Simulation summary

Crystal; Space group; Functional; Volume [Å³/atom]
Ba1 Cd2 Cs2 O4; C2/m, no. 12; HSE06 hybrid DFT; 23
cristobalite-like GeSe2; I-42d, no. 122; GAM; 31
Ir1 Ta2 W1; Fm-3m, no. 225; HSE06 hybrid DFT; 16
As2 Pd2 Sr1; I4/mmm, no. 139; DFT (PBEsol); 19
Bi1 Ga1 O2 S1; P4mm, no. 99; BEEF-vdW; 17
Ca5 La4 Mg1; P2/m, no. 10; PET-MAD-S 1.6 (machine-learned potential); 38
V4InSnC2; P-6m2; r2SCAN meta-GGA; 13
Fe1 Pd1 Zr4; P4/mmm, no. 123; r2SCAN+rVV10; 19